DFT results

monoclinic HfO2 (P21/c), C on O's site next to Sn on Hf's site, charge -2, on the O site with 4 Hf at 2.14 to 2.25 Å; r²SCAN; q_Bader(O) averaged over 2 atoms 2.4 Å from the defect center -1.32 e; O Bader charge (one atom, 2.5 Å from the defect center) -1.33 e; Hf Bader charge (one atom, 2.6 Å from the defect center) 2.51 e; O Bader charge (one atom, 2.7 Å from the defect center) -1.31 e; Hf Bader charge (one atom, 2.8 Å from the defect center) 2.52 e; O Bader charge (one atom, 2.8 Å from the defect center) -1.35 e
low-cristobalite SiO2 (101) facet terminated by single silanols at 4.9/nm², O atom (in C2H5Cl2HfO2; bonded to H, C and Hf) of the adsorbed product of the step O-HfCl3* + glycol → O-HfCl2(OCH2CH2OH)* + HCl (earlier: HfCl4 binds at O-H and loses Cl as HCl), coverage 0.61 per nm²; r2SCAN on r2SCAN+rVV10 geometries (remark: the product may have lower forms); Bader atomic charge q(O) in the electronic ground state -1.19 e; Bader charge of O with the core hole (hole charge included) -0.88 e; adsorbate Bader electron gain in the core-hole state (overstates charge transfer) 0.13
CoSi2(111) (bare, Si-Co-Si termination), O atom (bonded to H and C) of intact adsorbed HCOOH, coverage 0.91 per nm²; r2SCAN on r2SCAN+rVV10 geometries (remark: at best metastable, as a reacted form is lower); Bader atomic charge q(O) in the electronic ground state -1.21 e; Bader charge of O with the core hole (hole charge included) -0.77 e; adsorbate Bader electron gain in the core-hole state (overstates charge transfer) 0.83
monoclinic ZrO2, C_{i} defect, charge +4; r²SCAN; q_Bader(O) averaged over 3 atoms 1.3 Å from the defect center -1.28 e; Zr Bader charge (one atom, 2.5 Å from the defect center) 2.59 e; O Bader charge (one atom, 2.6 Å from the defect center) -1.35 e; Zr Bader charge (one atom, 2.8 Å from the defect center) 2.64 e; Zr Bader charge (one atom, 2.9 Å from the defect center) 2.66 e; mean Bader charge on the 2 O atoms in the lower-valued of 2 groups at 2.9 Å from the defect centre -1.35 e